Calculated properties

compound; system; method; remark; result
single N-for-O substitution in an amorphous oxide with cation composition In:Ga:Zn = 1:2:1; first coordination shell of the O site before defect formation: Ga 1.88 Å, Zn 2.03 Å, Zn 2.12 Å, In 2.32 Å; HSE06 (relaxed in HSE06); "a learned potential made the glass; not checked against measurements, and a related check on crystals missed; the RPA puts such levels lower in energy; one site in one model"; (+/−) charge transition level below the CBM 1.43 eV
oxygen interstitial (O_i) in a-In-Ga-Zn-O with In:Ga:Zn = 5:1:6; per-site values, averaged; DD-PBE0; "a learned potential made the glass; not checked against measurements, and a related check on crystals missed"; "(0/2−) charge transition level below the CBM 1.02 eV; (0/2−) charge transition level above the VBM 1.89 eV"